Calculated properties

Formula	Space group	System	Theory	Remark	Result
KTlTeCl₆	F4̄3m, no. 216	superlattice with 1/1 periodicity	GW (G₀W₀@PBE)	-	theoretical bandgap 3.46 eV
ScBiSe₂Te	-	2D sheet	LDA (VWN)	-	theoretical min. direct gap 1.622 eV
AgAlTe₂	I4̄2d, no. 122	-	r²SCAN	-	electron effective mass 0.14 m₀
Hf₂N₂IBr	-	2D sheet, bilayer, 0° twist, I atop Hf	PBE+D3(BJ)	doubtful	conduction band minimum below the vacuum level 4.74 eV